Calculated properties

LiF(100), ligand transfer F* + B(NMe2)3 → NMe2* + BF(NMe2)2, which hands NMe2 to a top Li atom (originally bonded to 5 F), 1.18 nm² cell | r2SCAN+rVV10 (remark: the saddle may be that of another motion) | N-Li distance at the transition state (a bond that the reaction forms): 1.95 Å | B-F distance at the transition state (a bond that the reaction forms): 1.42 Å | B-N distance at the transition state (a bond that the reaction breaks): 2.91 Å | F-Li distance at the transition state (a bond that the reaction breaks): 2.33 Å | lower bound on the transition state's imaginary frequency: 120 cm-1